Computed values

compound  theory  remark  W_sep [J m⁻²]
Fm-3m Co(100) on Pnma CaTiO3(010)  r2SCAN+rVV10  this method failed a lab check: work of separation  1.79